First-principles data

Task: estimate the DFT-r2SCAN result for Pt_{Mg}^0 (4-fold site) in PtRhMg6 in C2/m (cell size N_atoms = 32).
Answer: density of electronic states g(E) within roughly 0.4 eV on either side of the Fermi level 0.323 states/eV per atom

Q: What does DFT-r2SCAN give for IrCoY7Te2 in Cm?
A: The density of electronic states g(E) within roughly 0.4 eV on either side of the Fermi level is 0.799 states/eV per atom and the formation energy referenced to the Imm2 phases of Y7Co2Te2 and Y7Ir2Te2 is 1.804 meV per atom.

Q: What does DFT-PBEsol give for Ca3Y in P4/nmm?
A: The density of electronic states g(E) within roughly 0.4 eV on either side of the Fermi level is 1.271 states/eV per atom.

Task: estimate the r2SCAN-L result for CoMg13 in C2/m.
Answer: density of electronic states g(E) within roughly 0.4 eV on either side of the Fermi level 0.412 states/eV per atom

Q: What does DFT-PBEsol give for Ta_{Ge} (7-fold site) in Pt3Ge2 in Cmcm (1 out of 12)?
A: The density of electronic states g(E) within roughly 0.4 eV on either side of the Fermi level is 0.380 states/eV per atom.

Q: What does DFT-HSE06 give for a neutral Y-on-Fe antisite in Y2Fe2CSi2 in C2/m (28-atom cell)?
A: The density of electronic states g(E) within roughly 0.4 eV on either side of the Fermi level is 0.333 states/eV per atom.

Task: estimate the DFT-PBEsol result for S substituting for As in NiAs-type AlAs in P63/mmc (5.56% S) (remark: doubtful).
Answer: density of electronic states g(E) within roughly 0.4 eV on either side of the Fermi level 0.170 states/eV per atom

Task: estimate the OFR2 result for HfTa4B6 in P2/m.
Answer: density of electronic states g(E) within roughly 0.4 eV on either side of the Fermi level 0.182 states/eV per atom

Q: What does HISS give for WNbS4 in R3m?
A: The density of electronic states g(E) within roughly 0.4 eV on either side of the Fermi level is 0.304 states/eV per atom.

Q: What does r2SCAN-L give for v_{Ta}^0 (site 3 of 5) in ordered Ta0.875Nb0.125C in P2/m (cell size N_atoms = 32)?
A: The density of electronic states g(E) within roughly 0.4 eV on either side of the Fermi level is 0.296 states/eV per atom.

Q: What does DFT (LDA) give for Zn_{Mg} in Sc6Mg2CO in Fm-3m (1 out of 6)?
A: The density of electronic states g(E) within roughly 0.4 eV on either side of the Fermi level is 0.956 states/eV per atom.

Task: estimate the DFT (LDA) result for NiAsS in Pca21.
Answer: density of electronic states g(E) within roughly 0.4 eV on either side of the Fermi level 0.551 states/eV per atom

Q: What does N12 give for La2Ni3MnSi4 in P-4m2?
A: The density of electronic states g(E) within roughly 0.4 eV on either side of the Fermi level is 0.651 states/eV per atom, the spin polarization around the Fermi energy is -0.23 % and the maximum spin magnetic moment on a single atom is 2.500 Bohr magnetons.

Q: What does MS1 give for NbO in Pm-3m?
A: The density of electronic states g(E) within roughly 0.4 eV on either side of the Fermi level is 0.371 states/eV per atom.

Task: estimate the BLYP result for ordered BaIn3.5Al0.5 in C222.
Answer: density of electronic states g(E) within roughly 0.4 eV on either side of the Fermi level 0.309 states/eV per atom

Q: What does DFT-PBEsol give for a neutral La vacancy (site 2 of 2) in La3Ag3Zn8 in C2/m (28-atom cell)?
A: The density of electronic states g(E) within roughly 0.4 eV on either side of the Fermi level is 0.569 states/eV per atom.